DFT results

HfZrS3Te (Pm), sheet, 2 layers by r²SCAN+D3(BJ) => cleavage energy 0.31 J/m²
SrCaZr2O6 (#31) by rSCAN (remark: doubtful: it includes the strain energy of another functional's geometry) => energy of mixing from SrZrO3 and CaZrO3 in the Pnma structure 8.363 meV/atom
CsRb3Gd4Se8 (#166) by PET-OMat-S (machine-learned potential) => elastic constant C44 19.17 GPa, highest zone-centre vibration of the computed cell 160.3 cm⁻¹, energy of mixing from RbGdSe2 and CsGdSe2 in the R-3m structure 3.571 meV/atom, Poisson's ratio (Hill average) 0.255, longitudinal speed of sound in a polycrystal 3.387 km/s, transverse speed of sound in a polycrystal 1.943 km/s
Rb2MnCu2Te4, (110) film, about 8 Å thick (on the ordered crystal's own axes), with Se for the outermost Te by HSE => net moment 0.33 μB per atom